Q: What does DFT-HSE06 give for In8Al2N8BiSb in Pm?
A: The calculated band gap Eg is 0.00 eV.

Q: What does optB88-vdW give for AgNi in Pmma (spins alternating (100) planes)?
A: The total magnetic moment per atom is 0.00 μB per atom.

Task: estimate the DFT-r2SCAN result for Sn4Cu2Ni in R-3m.
Answer: E_f -0.01 eV/atom

Task: estimate the DFT-PBEsol result for Fe2NiZnC in P4/mmm (spins parallel).
Answer: density of states within about 0.4 eV of the Fermi energy 0.837 states/eV per atom, spin polarization around the Fermi energy -41.88 % and highest spin moment of any atom 1.348 μ_B

Q: What does DFT-PBEsol give for In3Ni4Ti in I4/mmm?
A: The E_f is -0.27 eV/atom.

Q: What does r2SCAN+D3(BJ) give for C12H16Cl2CuN4O2 in P-1?
A: The highest spin moment of any atom is 0.604 μ_B.

Task: estimate the PET-OMAD-S (machine-learned potential) result for Hg3BeS2Se2 in R3m.
Answer: elastic constant C44 15.57 GPa, polycrystalline Poisson's ratio ν (Hill average) 0.391, polycrystalline P-wave velocity 3.205 km/s, shear sound speed (polycrystalline) 1.357 km/s and Debye temperature from elastic constants 158.6 K

Task: estimate the PET-OMat-S (machine-learned potential) result for NbGdO4 in C2/c (-2% uniaxial strain along [010]).
Answer: ΔE vs. the undeformed cell 2.526 meV atom⁻¹ and uniaxial normal stress (compression negative) -3.184 GPa